First-principles data

| Compound | Space group | System | measured | Method | Remark | Work function φ [eV] |
|---|---|---|---|---|---|---|
| monoclinic PdNiSi<sub>2</sub> | #4 | (100) slab, 13.6 Å thick layer | - | WC | - | 4.83 |
| monoclinic Sc<sub>3</sub>Al<sub>2</sub>N<sub>5</sub> | #12 | (100) slab, 4.4 Å thick layer | - | r2SCAN | - | 3.28 |
| monoclinic SnSi<sub>2</sub>O<sub>6</sub> | #15 | (001) slab, 7.7 Å thick layer | - | PBE | - | 7.43 |
| MnP-type platinum silicide | - | (100) slab, 5.6 Å thick layer | PtSi (Pnma): work function = 5.4 eV (300 K) | rev-vdW-DF2 | - | 5.32 |
| Ag (silver) | - | (111) slab, 7.2 Å thick layer | work function = 4.48 eV ((111) face) | PBEsol | - | 4.64 |
| hexagonal CoCu | #194 | (10-10) slab, 6.5 Å thick layer | - | PBE | - | 4.81 |
| W3Mo2 | Fmmm | (010) surface, 8.9 Å film | - | PBEsol | - | 4.86 |
| monoclinic FeNiB<sub>2</sub> | #11 | (010) slab, 10.6 Å thick layer | - | rev-vdW-DF2 | - | 5.57 |
| monoclinic W<sub>5</sub>Re<sub>2</sub> | #12 | (110) slab, 12.9 Å thick layer | - | PBE | - | 4.66 |
| GaP (gallium phosphide) | - | film, in (10-10) orientation,, thickness ≈ 10 Å, Sb substituted for the outermost P | - | AM05 | doubtful | 3.59 |
| C | - | B substituting for C in a sheet, 1 in 32 | - | HSE06 | - | 5.15 |
| trigonal WTiN<sub>2</sub> | #164 | (11-20) slab, 8.6 Å thick layer | - | PBE | - | 3.52 |
| Ni3Sn2Sb2 | C2/m | (001) surface, 5.2 Å film | - | PBE | - | 4.24 |
| TiGe2 | - | (001) film, about 11 Å thick, with Si for the outermost Ti | - | LDA | - | 4.84 |
| trigonal CuAl<sub>3</sub> | #164 | (10-10) slab, 7.2 Å thick layer | - | PBE | - | 3.89 |
| orthorhombic Au<sub>2</sub>SnTe<sub>3</sub> | #44 | (100) slab, 6.8 Å thick layer | - | PBE | - | 4.44 |
| rhombohedral InB<sub>3</sub>P<sub>2</sub>Sb<sub>2</sub> | #160 | (11-20) slab, 5.6 Å thick layer | - | PBE | - | 4.98 |
| tetragonal ZrTi<sub>2</sub>N<sub>3</sub> | #139 | (110) slab, 8.8 Å thick layer | - | LDA | - | 2.96 |
| orthorhombic TaW<sub>2</sub> | #69 | (001) slab, 6.7 Å thick layer | - | PBEsol | - | 4.95 |
| MnP-type NiSi | Pnma | (001) surface, 8.3 Å film | NiSi (Pnma): work function = 4.84 eV | PBEsol | - | 4.48 |
| orthorhombic LaBi<sub>2</sub> | #64 | (110) slab, 4.6 Å thick layer | - | PBEsol | - | 4.08 |
| orthorhombic RuNiGeSi | #31 | (010) slab, 16.5 Å thick layer | - | PBEsol | - | 4.62 |
| rhombohedral Hf<sub>3</sub>ZrN<sub>4</sub> | #166 | (11-20) slab, 8.0 Å thick layer | - | LDA | - | 3.29 |
| delta′-niobium nitride | - | (10-10) slab, 7.7 Å thick layer | NbN (phase not stated): work function = 3.92 eV | PBEsol | - | 3.66 |
| Zr6CN5 | C2/m | (100) surface, 4.9 Å film | - | optB86b-vdW | - | 3.18 |
| orthorhombic ZrTiN<sub>2</sub> | #59 | (010) slab, 6.6 Å thick layer | - | r2SCAN | - | 2.36 |
| orthorhombic TiGeSi | #44 | (010) slab, 8.7 Å thick layer | - | LDA | - | 4.49 |
| Ru2Al3 | - | (001) film, about 7 Å thick, with Cu for the outermost Al | - | PBE | - | 4.69 |
| rock-salt hafnium nitride | - | (001) slab, 13.6 Å thick layer | HfN (Fm-3m): work function = 3.7 eV | PBEsol | - | 2.34 |
| tetragonal NiFe | #129 | (100) slab, 6.2 Å thick layer | - | PBE | - | 4.26 |
| VIr3 | Pm-3m | (111) surface, 6.6 Å film | - | rev-vdW-DF2 | - | 5.55 |
| hexagonal NbS<sub>2</sub> (niobium disulfide) | #186 | nanosheet, 4-layer | - | LDA | - | 5.57 |